{"compound": "La8GeAs3Te4", "space_group": "R-3m", "method": "r2SCAN+rVV10", "occupied Te 5s band center relative to the Fermi level [eV]": -11.88, "5p-projected electron count per Te site in the occupied bands": 4.4, "occupied Te 5p band center relative to the Fermi level [eV]": -3.61}
{"compound": "K4Mo2O6S2·3H2O", "space_group": "C2/c", "method": "r²SCAN", "3p-projected electron count per K site in the occupied bands": 6.0, "potassium 3p band centre (filled states only, valence band top at zero) [eV]": -11.57, "4d-projected electron count per Mo site in the occupied bands": 3.8, "molybdenum 4d band centre (filled states only, valence band top at zero) [eV]": -3.67, "2p-projected electron count per O site in the occupied bands": 4.9, "oxygen 2p band centre (filled states only, valence band top at zero) [eV]": -2.64}
{"compound": "Ag-Ga compound Ag3Ga8", "space_group": "Pm-3m", "method": "r²SCAN", "heat of formation [eV atom⁻¹]": 0.09}
{"compound": "CoNi3Al4", "space_group": "P4/mmm", "method": "r²SCAN", "heat of formation [eV atom⁻¹]": -0.64}
{"compound": "K3Sm2ErO6 (potassium samarium erbium oxide)", "space_group": "C2/m", "method": "r²SCAN", "electron effective mass along an axis tilted 7 degrees from [101] [m₀]": 0.68, "effective electron mass in the b direction [m₀]": 0.70, "electron effective mass along an axis tilted 11 degrees from [10−1] [m₀]": 0.72}
{"compound": "La-Pd-Ga compound La4PdGa3", "space_group": "Pmm2", "method": "r²SCAN", "principal component of the electric field gradient at the palladium site [×10²¹ V/m²]": -11.8, "EFG asymmetry parameter η at the Pd site": 0.48, "absolute value of the nuclear quadrupole coupling constant of palladium [MHz]": 189, "highest-frequency Pd NQR line [MHz]": 54.4}
{"compound": "Nd2Sn2O7 (neodymium tin oxide)", "space_group": "Fd-3m", "method": "r²SCAN", "ratio of bulk to shear moduli (K/G)": 1.91, "speed of longitudinal sound waves [km s⁻¹]": 6.58, "S-wave velocity V_S [km s⁻¹]": 3.66, "mean sound velocity v_m [km s⁻¹]": 4.07, "Debye temperature [K]": 508, "minimum lattice thermal conductivity [W m⁻¹ K⁻¹]": 1.4}
{"compound": "Chevrel-phase EuMo6Se8", "method": "r²SCAN", "5d-projected electron count per Eu site in the occupied bands": 1.4, "4f-projected electron count per Eu site in the occupied bands": 6.8, "occupied Eu 4f band center relative to the Fermi level [eV]": -0.30, "4d-projected electron count per Mo site in the occupied bands": 5.2, "occupied Mo 4d band center relative to the Fermi level [eV]": -2.45, "4p-projected electron count per Se site in the occupied bands": 4.4}